First-principles data

Within Boltzmann equation in r2SCAN+rVV10, GaSe2Te3Y6 in #12 (temperature: 300) (remark: without scattering by electrons; metallic, and in good metals electrons carry most of the heat; the lattice part leaves out scattering by electrons, so may be too high) is found to have a direction-averaged lattice contribution to the thermal conductivity at 300 K from Boltzmann transport theory at the r2SCAN level of 11.44 W m⁻¹ K⁻¹, a lattice thermal conductivity along the least conductive direction at 300 K (BTE, r2SCAN) of 9.96 W m⁻¹ K⁻¹ and a κ_L,max/κ_L,min at 300 K (r2SCAN, BTE) of 1.32. Ag2Y2Zn in #71 was studied in r2SCAN+rVV10, where its ΔH_f equals -0.27 eV atom⁻¹.